Crystal, Case, Functional, Remark, Internuclear distance of the chlorine-aluminum bond [Å], Adsorbate–surface Cl–Zr bond length [Å], "H-bond distance as acceptor, measured to the H on the donor O [Å]", Height h above the top non-H atom of the adsorbate-free slab [Å]
"ZrO2(001) (monoclinic, hydroxylated, bridging OH at 7.5 nm⁻²)", "Cl atom (in CH3AlCl; bonded to Al, and to Zr of the surface; accepting an H bond from O) of the adsorbed product of the step O-H* + AlMe2Cl → O-AlMeCl* + CH4, coverage = 0.93/nm2", r2SCAN+rVV10, the product may have lower forms, 2.38, 2.71, 2.34, 1.2